SnZrPb$_{2}$O$_{6}$ [P4mm] (-1.5% biaxial strain parallel to (100)) was studied in DFT-PBEsol, where its average electron effective mass equals 0.33 m_e.
Within WC, InScN$_{2}$ [C2/c] is found to have a heat of formation of -1.2 eV atom⁻¹.
fluorite-type scandium dihydride [Fm-3m] was studied in PET-OMat-S (machine-learned potential), where its arithmetic mean of the Voigt and Reuss shear moduli equals 47.84 GPa, its Young's modulus (Voigt–Reuss–Hill average) equals 122.7 GPa, its c$_{11}$ equals 132.5 GPa, its c$_{12}$ equals 74.33 GPa, its c$_{44}$ equals 66.80 GPa and its Poisson's ratio (Hill) equals 0.282.
ZrHf$_{2}$Y [Pmm2] was studied in DFT-r2SCAN, where its compression modulus equals 83 GPa.